First-principles data

DFT-PBEsol gives Ir₅₄Ta₃₆N₁₀ as a non-crystalline solid (liquid-quenched) (remark: a learned potential made the glass) a DOS at E_F of 0.56 states/(eV atom).

PBEsol + non-self-consistent spin-orbit coupling on rescaled r2SCAN geometries predicts that a free-standing (10-10) slab, 1.9 nm thick, of Pd₂Al₃ (P-3m1) (atomic layers: 16, termination: Al on both faces) has a DOS at E_F of 0.235 states/(eV atom).

PBEsol on rescaled r2SCAN geometries predicts that a free-standing 2.14 nm thick (001) film of Ru2Al3 (I4/mmm) (15 atomic layers, both faces Al-terminated and cut 1.26 Å above the next Ru layer) has a DOS at E_F of 0.221 states/(eV atom).

PBEsol on rescaled r2SCAN geometries gives a free-standing 0.72 nm thick (10-10) film of Re (P63/mmc) (6 atomic layers, both faces Re-terminated and cut 0.80 Å above the next layer) a DOS at E_F of 1.01 states/(eV atom).

r2SCAN on PBEsol geometries gives randomly distributed substitutional Rh on Co sites in CoSi₂ (Fm-3m) (Co-site fraction 36%, overall site fraction 12.1/100) a DOS at E_F of 0.28 states/(eV atom).

DFT-PBEsol predicts that Mo₅₄Si₃₆N₁₀ as a non-crystalline solid (liquid-quenched) (remark: a learned potential made the glass) has a DOS at E_F of 0.59 states/(eV atom).

PBEsol + non-self-consistent spin-orbit coupling on rescaled r2SCAN geometries gives an isolated [2-1-10] wire in vacuum, 1.07 nm in diameter, of TaSi₂ (P6₂22) (30 atoms per unit cell, composition Ta₁₀Si₂₀) (remark: partly reconstructed from the ideal cut; functionals differ widely on its moments) a DOS at E_F of 0.666 states/(eV atom).

PBEsol on rescaled r2SCAN geometries gives a free-standing 0.98 nm thick (100) film of Nb3Al (Pm-3n) (7 atomic layers, both faces Al/Nb-terminated) (remark: functionals differ widely on its moments) a DOS at E_F of 1.42 states/(eV atom).

LDA on PBEsol geometries gives randomly placed Pt atoms on Mo sites in Mo (Im-3m) (3.0 per 100 lattice sites) a DOS at E_F of 0.66 states/(eV atom).

PBEsol + non-self-consistent spin-orbit coupling on rescaled r2SCAN geometries gives a free-standing (112) slab, 0.94 nm thick, of Al₃Hf (I4/mmm) (TiAl3-type structure, 4-atomic-layer film) a DOS at E_F of 0.448 states/(eV atom).

LDA on PBEsol geometries predicts that randomly distributed substitutional Pt on Cu sites in Cu (Fm-3m) (12.0 defects per 100 lattice sites) has a DOS at E_F of 0.31 states/(eV atom).

LDA on PBEsol geometries gives randomly distributed substitutional F on Rh sites in RhAl (Pm-3m) (Rh-site fraction 24%, overall site fraction 11.8/100) (remark: the lattice partly rebuilt itself on relaxing) a DOS at E_F of 0.24 states/(eV atom).

DFT-r2SCAN predicts that a free-standing 0.59 nm thick (001) film of TaAs (I41md) (4 atomic layers, unlike faces with the top one Ta-terminated, with 8.4 H atoms/nm² adsorbed in an ordered layer on the top face) (remark: magnetic here, unlike the bulk, perhaps spuriously; functionals differ widely on its moments) has an electronic density of states D(E_F) per atom of the conducting material of 0.349 states/(eV atom).

PBEsol on rescaled r2SCAN geometries gives a free-standing (10-10) slab, 1.17 nm thick, of Ru (P6₃/mmc) (10 atomic planes, Ru termination top and bottom with bulk-truncated d_12 = 0.78 Å, ordered F adsorption on the top side, coverage 8.7 atoms/nm²) (remark: functionals differ widely on its moments) an electronic density of states D(E_F) per atom of the conducting material of 1.21 states/(eV atom).

DFT-PBEsol predicts that randomly distributed substitutional Mg on Al sites in Al₃Sc (Pm-3m) (Al-site fraction 16%, overall site fraction 12.0/100) has a DOS at E_F of 0.35 states/(eV atom).

LDA on PBEsol geometries predicts that randomly distributed substitutional Cu on W sites in WC (P-6m2) (W-site fraction 24%, overall site fraction 11.8/100) has a DOS at E_F of 0.32 states/(eV atom).